Calculated properties

Q: What does LC-ωPBE-D3(BJ)/SMD//B3LYP-D4 with no outer waters give for the conversion of [MoO$_{2}$F$_{3}$(OH)]²⁻ and HF to [MoO$_{2}$F$_{4}$]²⁻ and H$_{2}$O in the aqueous phase (remark: not checked against measurements, and ωB97M-V/SMD's mean absolute error on binding constants is 8.1 log units)?
A: The log10 of the equilibrium constant at 25 °C is 8.5.